Computed values

formula  symmetry  system  theory  remark  E_vac − E_CBM [eV]  measured
tetragonal BiOI  P4/nmm, No. 129  atomically thin sheet, 1-layer slab  optB88-vdW  -  4.92  -
In2AlSb2As  Imm2, No. 44  (010) surface plane, 6.6 Å slab  GGA-PBE  -  4.35  -
SnSiGe2  R3m  (11-20) surface, 4.2 Å film, hydrogen-capped  rev-vdW-DF2  -  3.43  -
TiO2  P3121, No. 152  (10-11) surface plane, 3.9 Å slab  GGA-PBEsol  -  4.88  TiO2 (rutile, P42/mnm): electron affinity = 4 eV (single crystal, vacuum-reduced n-type, derived using Au work function 4.9 eV, Au Schottky barrier height)
SrIn2SbP  P63mc, No. 186  (11-20) surface plane, 4.4 Å slab  GGA-PBE  -  3.25  -
3R-MoSe2  -  atomically thin sheet, layer count 3  revTPSS  doubtful  3.99  -
Cd2As3I  C2/c, No. 15  (001) surface plane, 11.7 Å slab  revPBE  -  4.60  -
MgZnO2  R3m, No. 160  (11-20) surface plane, 4.9 Å slab  LDA  -  3.93  -
BiSc3Se2Te2S2  -  atomically thin sheet  LDA  doubtful  5.27  -
tetragonal BiOBr  P4/nmm  sheet, 2 layers  optB86b-vdW  -  5.02  -
ZrTiO4  P21/m, No. 11  (010) surface plane, 5.4 Å slab  WC  -  3.78  -
Ca2SnO4  Pbam  (010) surface, 4.8 Å film  PBE+D3(BJ)  -  2.40  -